Y substituting for Ca in Ca2Pd3Zn (R-3m) (1 in 8) was studied in MACE-MPA-0 (machine-learned potential), where its substitutional energy equals -0.21 eV. the Heusler YAg$_{2}$In(1 1 0) surface (4.9 Å thick film) was studied in MS-PBEl, where its WF equals 3.64 eV. the NbFeP(0 1 0) surface (Pnma) (7.1 Å thick film) was studied in PET-OMat-S (machine-learned potential), where its γ$_{surf}$ equals 2.56 J m-2. A neutral vacancy on the silicon sublattice in Ba$_{3}$SiO (Pnma) (calculated in a cell of 40 atoms) was studied in r²SCAN, where its mean radial displacement of the defect's first coordination shell (positive outward) equals 0.054 angstrom and its largest displacement magnitude among host-lattice atoms equals 0.199 angstrom. A neutral vacancy on the arsenic sublattice in Ti$_{2}$NAs (P6$_{3}$/mmc) (vs. pure elements, 32 atoms/cell) was studied in HSE (remark: doubtful: it includes the strain energy of another functional's geometry), where its defect formation enthalpy ΔH$_{f}$ equals 2.71 eV. A neutral C-on-N antisite in Ti6CN2O3 (P-1) (36-atom cell) was studied in HISS, where its DOS within ~0.4 eV of E$_{F}$ equals 0.303 states/eV per atom. the Ti$_{7}$Mn$_{2}$(0 0 1) surface (C2/m) (17.9 Å thick film) was studied in r2SCAN+rVV10, where its DOS within ~0.2 eV of E$_{F}$ equals 1.087 states/eV per atom. Within HSE, the Cd$_{3}$S$_{2}$Te(1 0 0) surface (Imm2) (4.3 Å thick film) is found to have a mean nearest-neighbour (NN) spacing of 2.514 angstrom, an extent of the slab's atomic coordinates along the surface normal of 3.346 angstrom and a shortest interatomic distance d$_{min}$ of 2.462 angstrom. Within LDA, the PbCd$_{3}$Se$_{2}$Te$_{2}$(0 1 0) surface (Amm2) (10.1 Å thick film) is found to have a valence band maximum below the vacuum level of 5.35 eV. Within r²SCAN, the Fe$_{4}$Co(0 0 1) surface (Fmmm) (9.9 Å thick film) is found to have a mean nearest-neighbour (NN) spacing of 2.452 angstrom, an extent of the slab's atomic coordinates along the surface normal of 7.991 angstrom and a shortest interatomic distance d$_{min}$ of 2.440 angstrom. the InGa$_{4}$P$_{4}$Sb(1 0 0) surface (Imm2) (7.9 Å thick film) was studied in r²SCAN, where its theoretical minimum direct energy gap equals 1.418 eV. SrAlGaS4 (I222) was studied in HSE, where its theoretical VBM–CBM gap equals 4.50 eV. Hg3SSe2 (Cc) was studied in r²SCAN, where its density equals 7.699 g/cm³, its mean nearest-neighbour (NN) spacing equals 2.608 angstrom, its lattice constant a equals 7.476 angstrom, its lattice parameter b equals 12.96 angstrom, its c-axis lattice parameter equals 7.474 angstrom and its lattice parameter β (conventional cell) equals 109.4 °. Within HSE, lead replacing lithium in LiBaBO$_{3}$ (P2$_{1}$/c) (substitution level 1/4) (remark: doubtful: a label or description may not fit the structure that was computed) is found to have a doped-site bond distance d$_{avg}$, averaged over the 5 nearest neighbours of 2.591 angstrom. Within GGA-PBEsol, silicon replacing indium (next to 2 Ga and 10 In) in In$_{6}$Ga (C2/m) (substitution level 1/24) (remark: doubtful) is found to have a DOS within ~0.4 eV of E$_{F}$ of 0.419 states/eV per atom. Within optB88-vdW, indium replacing aluminum in Zr$_{3}$CuAl$_{3}$Si$_{2}$ (P31m) (substitution level 1/9) is found to have a DOS within ~0.4 eV of E$_{F}$ of 0.410 states/eV per atom. the CsCO$_{3}$(11$\bar{2}$0) surface (R$\bar{3}$c) (5.9 Å thick film) was studied in r²SCAN, where its WF equals 5.81 eV. Indium replacing tin in ZrSn$_{2}$PtS$_{8}$ (C2/m) (substitution level 1/4) was studied in TM, where its theoretical largest gap near E$_{F}$ equals 0.755 eV and its theoretical energy separation between the highest filled and lowest empty states equals 0.000 eV. HfPd$_{3}$Al$_{2}$ (P$\bar{3}$m1) was studied in HSE, where its theoretical VBM–CBM gap equals 0.00 eV. The (101) surface of Rh5Zn4Si (P4/mmm) (11.6 Å film) was studied in r2SCAN+D3(BJ), where its WF equals 4.11 eV. Within rev-vdW-DF2, aluminum replacing platinum in TiPtTe$_{4}$ (P$\bar{3}$m1) (substitution level 1/4) (remark: doubtful: it includes the strain energy of another functional's geometry) is found to have a substitutional energy of -0.17 eV. Within BEEF-vdW, niobium replacing cadmium in Ag$_{2}$CdSiS$_{4}$ (Pmn2$_{1}$) (substitution level 1/4) (remark: doubtful: it includes the strain energy of another functional's geometry) is found to have a substitutional energy of 1.83 eV. Within LAK, copper replacing chromium in cubic Laves phase NbCr$_{2}$ (substitution level 1/16) (remark: doubtful: it includes the strain energy of another functional's geometry) is found to have a substitutional energy of 0.19 eV. The (1 0 0) surface of potassium trisulfide (K$_{2}$S$_{3}$) (Cmc2$_{1}$) (3.6 Å thick film) was studied in HSE, where its electron affinity (EA) equals 2.62 eV.